- Hf4CN3 [Pm-3m, #221], Ta_Hf center (next to 2 C and 4 N), 1/16 substitution: SCAN N(E) within ~0.4 eV of E_F 0.270 states/eV per atom
- Nb2CN [Pmmn, #59]: r2SCAN+rVV10 N(E) within ~0.2 eV of E_F 0.396 states/eV per atom
- Sn2SeTe [R-3m], (11-20) surface, 4.4 Å film: PBE CBM depth below vacuum 3.7 eV
- NbCo6Ge6 [P6/mmm, #191], (10-11) surface, 7.5 Å thick film: PBE (remark: doubtful: it includes the strain energy of another functional's geometry) E_surf 1.7 J/m2